DFT results

Task: estimate the HISS result for an intermetallic ScAu₂Zn₂Ga(101̄0) slab [P3̄m1, No. 164] (film thickness 11.6 Å).
Answer: work function Φ 4.54 eV

Q: What does HISS give for an intermetallic Ta₂Co₃Cu₃(010) slab [Cm, No. 8] (film thickness 9.0 Å)?
A: The work function Φ is 4.51 eV.

Q: What does DFT-PBEsol give for a (112̄0)-oriented surface of barium platinum aluminum phosphide Ba₂Pt₆AlP [R3̄m, No. 166] (film thickness 13.1 Å)?
A: The work function Φ is 4.42 eV.

Task: estimate the DFT (LDA) result for the (010) surface of YWO4 [Cmmm] (6.9 Å film).
Answer: work function Φ 4.35 eV

Q: What does DFT (LDA) give for the (100) surface of Ti3Ga [Pmmn] (9.2 Å film)?
A: The work function Φ is 4.51 eV.

Task: estimate the r²SCAN+rVV10 result for an intermetallic MgTiCuIn(110) slab [P4mm, No. 99] (film thickness 8.5 Å).
Answer: work function Φ 4.16 eV

Q: What does DFT-HSE06 give for the (001) surface of CaIn2Ir4Sn4 [I-42m] (4.8 Å film)?
A: The work function Φ is 4.58 eV.

Q: What does DFT-r2SCAN give for an intermetallic Sc₃Pt₂In(110) slab [P4/mmm, No. 123] (film thickness 9.3 Å)?
A: The work function Φ is 3.68 eV.

Q: What does HSE12s give for an intermetallic Rh₃In₄(0001) slab [R3̄m, No. 166] (film thickness 14.5 Å) (remark: doubtful)?
A: The work function Φ is 4.20 eV.

Task: estimate the DFT-PBEsol result for an intermetallic Pd₆Au₅Ag(001) slab [P2/m, No. 10] (film thickness 20.6 Å).
Answer: work function Φ 5.39 eV

Task: estimate the DFT-r2SCAN result for a (110) film of MgZrAg (about 12 Å thick (on the ordered crystal's own axes)).
Answer: work function Φ 3.98 eV

Task: estimate the DFT-HSE06 result for a (110) slab of intermetallic ZrAu₂Ga (roughly 9 Å in thickness, outermost Au sites occupied by Ag) (remark: doubtful: this k-mesh is coarse for a metal).
Answer: work function Φ 4.41 eV

Task: estimate the DFT-HSE06 result for an intermetallic ScRu₄Sn₆(001) slab [I4̄2m, No. 121] (film thickness 14.6 Å).
Answer: work function Φ 4.75 eV

Q: What does BEEF-vdW give for a (111)-oriented surface of titanium tin oxide Ti₆Sn₂O [Fm3̄m, No. 225] (film thickness 9.5 Å)?
A: The work function Φ is 4.38 eV.

Task: estimate the r²SCAN+SOC result for the (100) surface of Nb5Bi [Cmmm] (6.9 Å film).
Answer: work function Φ 4.44 eV

Task: estimate the TM result for a (112̄0)-oriented surface of titanium niobium carbide TiNb₃C₃ [R3m, No. 160] (film thickness 7.7 Å).
Answer: work function Φ 3.58 eV

Q: What does TM give for a GaGe₂Bi(110) slab [I4̄2d, No. 122] (film thickness 8.5 Å)?
A: The work function Φ is 4.25 eV.

Q: What does DFT-PBEsol give for a (001) film of ZrIr2Si (about 10 Å thick (on the ordered crystal's own axes))?
A: The work function Φ is 4.59 eV.

Q: What does DFT-r2SCAN give for a (101)-oriented surface of niobium silicide Nb₃Si₂ [P4/mbm, No. 127] (film thickness 6.2 Å)?
A: The work function Φ is 3.82 eV.

Q: What does DFT-r2SCAN give for an intermetallic NiAl₂(100) slab [I4/mmm, No. 139] (film thickness 6.0 Å)?
A: The work function Φ is 4.53 eV.

Q: What does DFT-PBEsol give for an intermetallic RhCu₄Zn₅(101) slab [P4/mmm, No. 123] (film thickness 5.8 Å)?
A: The work function Φ is 4.30 eV.

Task: estimate the DFT-PBEsol result for a (010)-oriented surface of zirconium titanium niobium nitride ZrTiNbN₃ [C2/c, No. 15] (film thickness 14.0 Å).
Answer: work function Φ 3.05 eV

Q: What does DFT (LDA) give for an intermetallic Bi₂Pd(110) slab [Fm3̄m, No. 225] (film thickness 11.9 Å)?
A: The work function Φ is 4.30 eV.

Q: What does DFT-PBEsol give for a (100)-oriented surface of vanadium carbide V₃C [Pnma, No. 62] (film thickness 8.2 Å)?
A: The work function Φ is 3.72 eV.

Q: What does HISS give for a (110) slab of intermetallic MgTiZn₂ (≈9-Å-thick layer)?
A: The work function Φ is 4.31 eV.

Q: What does DFT-PBEsol give for a (010)-oriented surface of titanium molybdenum tantalum carbide TiMoTaC₃ [C2/m, No. 12] (film thickness 4.6 Å)?
A: The work function Φ is 4.05 eV.

Task: estimate the rev-vdW-DF2 result for an intermetallic CaPt₂In(101̄0) slab [P6₃/mmc, No. 194] (film thickness 11.8 Å).
Answer: work function Φ 4.02 eV

Task: estimate the HSE12s result for an intermetallic Fe₄Pt₂Pd₃(001) slab [C2/m, No. 12] (film thickness 15.3 Å).
Answer: work function Φ 4.10 eV

Q: What does HSEsol give for an intermetallic Mo₆Ni₇(101̄1) slab [R3̄m, No. 166] (film thickness 12.1 Å)?
A: The work function Φ is 4.49 eV.

Q: What does DFT-PBEsol give for an intermetallic La₄Ag₃Sn(100) slab [I4/mmm, No. 139] (film thickness 10.8 Å)?
A: The work function Φ is 2.91 eV.

Task: estimate the optPBE-vdW result for an intermetallic Sr₅AgZn₄(101) slab [P4/mmm, No. 123] (film thickness 7.5 Å).
Answer: work function Φ 3.22 eV

Q: What does HISS+SOC give for a RuSbAs(001) slab [P2₁/c, No. 14] (film thickness 11.4 Å)?
A: The work function Φ is 4.91 eV.